{"compound": "KNb4O5F", "space_group": "P4/mmm", "method": "linear response in r²SCAN", "EPC constant λ calculated with r2SCAN": 0.22}